Computed values

(-111)-oriented monoclinic ZrO2 after surface hydroxylation (4.5 × 10¹⁴ OH/cm² in bridging sites), surface Zr atom (bonded to 6 O, and to I of the adsorbate; 1.6 Å below the adsorbate-free surface's top heavy atom) beside intact adsorbed EtI, surface concentration Γ = 0.75 nm⁻² by PBEsol ΔSCF on r²SCAN+rVV10 geometries (remark: its lab check passed, but had no case like this; less sure for a transition metal in a compound) -> ΔBE(Zr 3d5/2) vs. the substrate peak -0.24 eV